DFT results

According to LAK on r²SCAN geometries, an O atom (of a hydroxyl; neighbours Ga at 2.09 Å (which has 5 O), In at 2.11 Å (5 O), Zn at 2.23 Å (5 O); H at 0.991 Å; 0.99 Å from the defect) at interstitial H (charge +1; as a hydroxyl; nearest metals In at 2.5 Å, Ga at 2.6 Å, Ga at 2.7 Å, Zn at 2.7 Å and In at 3.0 Å) in amorphous form of InGaZnO4 (remark: such values missed their lab check; a learned potential made the glass) has a ¹⁷O quadrupole coupling constant (C_Q) of -4.97 MHz and an asymmetry parameter of the nuclear quadrupole interaction of 0.75.